β-Si₃N₄(0001) carrying 6.0 F nm⁻² and 6.0 NH nm⁻², surface F atom (bonded to Si, and to Hf of the adsorbate; level with the adsorbate-free surface's top heavy atom) beside intact adsorbed Hf(OMe)4, 0.67 nm⁻² coverage
functional: r2SCAN on r2SCAN+rVV10 geometries
remark: at best metastable, as a reacted form is lower
Q_Bader of F (ground state): -0.87 e
net Bader charge of the core-ionized fluorine atom, core-hole charge included: -0.07 e

(101) face of α-cristobalite (SiO₂) bearing 4.9 single silanols (≡Si–OH) per square nanometre, reaction O-In(NMe2)2* + NH3 → O-In(NH2)(NMe2)* + HNMe2 (co-reactant's ligand exchange; following O-H* + In(NMe2)3 → O-In(NMe2)2* + HNMe2; the grafted In is bonded to one O and one OH of the surface), simulation cell of area 1.63 nm²
functional: rev-vdW-DF2//r2SCAN+rVV10
remark: not checked against measurements; the starting surface has a lower form
energy of adsorption of the unreacted species (exothermic taken as negative): -0.76 eV
ΔE_rxn (separated reactants → separated products): 0.67 eV
E(separated products) − E(separated reactants) at the best site found: 0.01 eV
energy of reaction with all products still adsorbed, relative to the isolated reactants: -0.53 eV
energy of desorption of the volatile reaction product: 1.19 eV

elementary step BH₃* → BH₂* + H* on Cl-covered Rh(211) with 5.6 preadsorbed Cl atoms per nm², A = 1.07 nm²
functional: harmonic transition-state theory on rev-vdW-DF2
remark: this method missed its lab check on clean surfaces' barriers
log10 of the forward rate constant in s⁻¹ at 200 °C: 11.8
log10 of the forward rate constant in s⁻¹ at 300 °C: 12.1
log10 of the forward rate constant in s⁻¹ at 400 °C: 12.3
lg(k_rev/s⁻¹) at 300 °C, site-normalised, unit coverages: 8.2

crystalline BP (F-43m) containing 3.12 Sn_B impurities per hundred B sites (1.3×10²¹ cm⁻³), periodically doped with neutral impurities, r2SCAN cell parameters from before doping, excluding SOC
functional: r²SCAN
remark: the same calculation in HSE06 missed its lab check
electron effective mass from the plasma frequency (undoped host, rigid bands, same n): 0.414 mₑ
unscreened intraband plasma energy ħω_p of the dopant-free host with the Fermi level rigidly shifted to the same electron density: 2.11 eV

a-In–Ga–Zn–O with cation ratio In:Ga:Zn = 3:2:1, In atom (neighbours O at 2.11, 2.19, 2.19, 2.19 and 2.25 Å; H at 1.89 Å; nearest metal Ga at 3.07 Å; 1.89 Å from the defect) at an O vacancy holding one H (charge -1; as H on metal; the missing O was bonded to 2 In and 1 Ga; nearest metals In at 1.9 Å, In at 2.1 Å, Ga at 2.4 Å, Ga at 3.3 Å and Ga at 3.4 Å)
functional: LAK ΔSCF on r2SCAN geometries
remark: not checked against measurements; a learned potential made the glass; it may ionize in a larger cell; metals trap two of the electrons, and in HSE06 such forms are almost never as stable as charge +1; without the cell's charged background, about 0.2 eV higher per unit of positive charge
In 3d BE shift vs. mean In BE of the defect-free film: -0.31 eV

indium phosphide InP, Nb atom occupying an In lattice site, most stable configuration of each charge state
functional: HSE
relaxation volume in charge state 0: -3.6 Å^3
dE_f/dε for biaxial strain in the (001) plane, tension positive, q = 0: 14 meV/%
formation energy change per unit tensile strain under [110] uniaxial stress, defect charge 0: 7 meV/%

reaction SiHCl₃* → SiHCl₂* + Cl* on Si-terminated CoSi₂(111) precovered with 9.0 Cl per nm², A = 1.12 nm²
functional: harmonic transition-state theory on RPBE//rev-vdW-DF2
remark: the surface itself rearranges; the barrier may be too high, as the path starts above the reactants' lowest state; the saddle has no imaginary mode on a rigid slab; may include a further rebuilding of the surface; the saddle is mainly another motion than the bond's breaking; the reactant is unbound in this method, so this means little
log10 of the forward rate constant in s⁻¹ at 200 °C: -43.0
log10 of the forward rate constant in s⁻¹ at 300 °C: -33.4
log10 of the forward rate constant in s⁻¹ at 400 °C: -26.6

solid CuTi2(OiPr)9Cl, molecular solid, P1̄, 2 f.u. per primitive cell
functional: rev-vdW-DF2
nearest H–H distance between neighbouring molecules: 2.25 Å
nearest C–C distance between neighbouring molecules: 3.44 Å

nickel silicide Ni₂Si (Pnma), Ir atom occupying a Ni lattice site, lowest of the nonequivalent sites, elemental-reference or zero-vacancy-energy bounds for the rich limits, equilibrium with other compounds disregarded
functional: optB86b-vdW on r2SCAN geometries
remark: not checked against measurements
defect formation energy of dissolved Ir, Ni-rich chemical potentials, bulk Ir reference: 0.08 eV
defect formation energy of dissolved Ir, Si-rich chemical potentials, bulk Ir reference: -0.72 eV

an O vacancy with added F near the interface of amorphous ZrO2 on amorphous Al2O3, 5.2 Å into the amorphous Al2O3 from interface 1
functional: HSE
remark: one site in one model
net spin moment of the cell at charge +3: 0.00 μB
minimum bond length at the F atom (F–Al bond), charge state +3: 1.787 Å
IAO partial charge on F (charge state +3): -0.47 e

amorphous oxide of Ga and Zn in the atomic ratio 5:1, O atom (bonded to 3 Ga at 1.87 to 1.93 Å), quenched structure 3, no defects
functional: HSE06 on r2SCAN geometries
remark: such values missed their lab check; a learned potential made the glass
¹⁷O NMR quadrupolar coupling parameter C_Q: 5.80 MHz

SiCl4 adsorbed on Si-terminated IrSi(011) (axes b < a < c) precovered with 7.6 Cl per nm², 1.57 nm² cell
functional: optB88-vdW//rev-vdW-DF2
remark: the same calculation in rev-vdW-DF2 missed its lab check on clean surfaces
surface binding energy of the adsorbate, E_b (negative if bound): -0.48 eV
shift in adsorption energy vs. the clean surface (positive if weaker): 0.07 eV

low-density a-InGaZnO₄ (ρ = 5.53 g/cm³), nearest metal to an H on metal at an O vacancy holding one H (charge -1; with two electrons trapped on metals)
functional: LAK ΔSCF on r2SCAN geometries
remark: not checked against measurements; a learned potential made the glass; most sites may ionize in a larger cell; some sites include a lasting rearrangement of the glass; most sites are probably less stable than at charge +1
site-to-site variation (1σ) in the Zn 2p core-level shift across the 8 sites where the atom in question is Zn: 0.26 eV

interstitially incorporated Mo in amorphous Ti₃₇Al₂₇C₃₆, relaxation started from the biggest holes in the network, averaged over sites
functional: r²SCAN
remark: not checked against measurements; a learned potential made the glass; an estimate, as the glass settled further at some sites
insertion energy relative to bulk Mo: 0.39 eV

cubic Y₂O₃, Al atom occupying an Y lattice site adjacent to an Al atom occupying an Y lattice site, charge +1, spin 1/2, on the Y site with 6 O at a mean 2.28 Å and the Y site with 6 O at a mean 2.28 Å, about C1 symmetry, nucleus: Al with 4 O at 1.82 to 1.88 Å, part of the defect, 3.02 Å from the atom with the most spin
functional: PBEsol on HSE06 geometries
remark: a lower, rearranged state exists
²⁷Al nuclear quadrupole coupling constant (NQCC): -4.95 MHz
Voronoi spin population of the atom: -0.004 electrons

amorphous oxide of Ga and Zn in the atomic ratio 1:1, Zn atom (bonded to 4 O; 3.64 Å from the defect) at interstitial H (charge +1; as a hydroxyl; nearest metals Ga at 2.4 Å, Ga at 2.4 Å, Zn at 2.5 Å, Zn at 2.6 Å and Zn at 2.9 Å)
functional: r²SCAN
remark: such values missed their lab check; a learned potential made the glass
zinc-67 quadrupolar coupling C_Q: 32.8 MHz
quadrupolar asymmetry: 0.29

amorphous Al2O3, one triplet O2 molecule, at one cell's bottleneck, centred 1.63 Å from the nearest atom of the undisturbed glass, closest contact O to Al 1.92 Å
functional: PBE0-D3(BJ) on r2SCAN+rVV10 geometries
remark: not checked against measurements; a learned potential made the glass; bonds of the glass change; the search can miss sites where the gas takes an electron or reacts; for the intact gas, which may also react with the glass; the gas reacts beyond the saddle; the gas is partly an ion, which semilocal DFT favours; some of the gas's spin passes to the glass; a lower path may be missing
gas permeation barrier, taken as the maximum insertion energy along the easiest path through the glass with respect to the free gas: 5.40 eV
E_a for diffusion (highest transition state on the easiest route through the glass vs. the most stable site): 4.67 eV

cyclo[C(CC)CHCHCHCH]* → cyclo[C(CC)CCHCHCH]* + H* on Al/Ru-terminated RuAl(110)
functional: rev-vdW-DF2
remark: not checked against measurements
ΔE_rxn (species adsorbed separately): 0.00 eV

amorphous In-Ga oxide (In:Ga = 2:1), O atom (bonded to 2 In and 1 Ga; 1.99 Å from the defect) at interstitial H (charge -1; as a hydroxyl; nearest metals Ga at 2.6 Å, In at 2.7 Å, In at 2.7 Å, In at 2.8 Å and Ga at 3.0 Å)
functional: r²SCAN
remark: such values missed their lab check; a learned potential made the glass; it may ionize in a larger cell; metals trap two of the electrons, and in HSE06 such forms are almost never as stable as charge +1; the sign means little, as η is near 1
¹⁷O NMR quadrupolar coupling parameter C_Q: -3.85 MHz
quadrupolar asymmetry: 0.98

the gas-phase abstraction CoCl2 + SiCl3 → CoCl + SiCl4
functional: r2SCAN-D4//ωB97X-D3(BJ)
remark: the same calculation in ωB97M-V missed its lab check on transition metals' reaction enthalpies
enthalpy of reaction at 298 K: -32.8 kJ mol⁻¹

reaction Ir(MeCp)(cod)* → Ir(cyclo[CCH2CH2CHCHCH2CH2CH])(MeCp)* + H* on Ir(111) precovered with 5.0 O per nm², 1.61 nm² cell, cod: 1,5-cyclooctadiene
functional: rev-vdW-DF2
remark: this method missed its lab check on clean surfaces' barriers; an adsorbate's ring lies on the surface, and has nearly left its metal
reverse activation barrier from the separately adsorbed products: 2.60 eV

monoclinic ZrO₂, Mo atom occupying a Zr lattice site, charge 0, spin 1, about C1 symmetry, nucleus: O with 1 Mo at 2.12 Å and 3 Zr at 2.16 to 2.26 Å, 2.12 Å from the atom with the most spin
functional: HSE
a_iso(¹⁷O): -0.18 MHz
¹⁷O anisotropic HFCC A_aniso (A∥ = A_iso + 2A_aniso): -2.52 MHz
¹⁷O quadrupolar coupling constant C_Q: -2.09 MHz
η_EFG: 0.26
Voronoi spin population of the atom: 0.044 electrons
atomic p spin population ρ_p (PAW sphere): 0.012 electrons

zirconium boride ZrB₂ (P6/mmm), Pd solute, rich limits from the elemental reference phases or the onset of spontaneous vacancy formation, neglecting secondary compound phases
functional: r²SCAN
remark: not checked against measurements; may not be converged with the cell's size; this route is in doubt
Q_int (equilibrium, Zr-rich, from the most stable site): 8.62 eV
Q_int (equilibrium, B-rich, from the most stable site): 9.03 eV

Si substituting for W at the coincidence interface of tetragonal WSi₂(110) with Ta-terminated WC-type TaN(0001), most compressed W site, 0.71 nm² per antisite atom, 4:9 surface-cell supercell match, 0.2° in-plane twist, strain of 3.1% and 2.3% applied to TaN
functional: r²SCAN
remark: not checked against measurements; an idealized interface, with no sites tried inside the TaN
impurity segregation energy with respect to a substitutional lattice site in bulk WSi₂ (negative if bound): -0.67 eV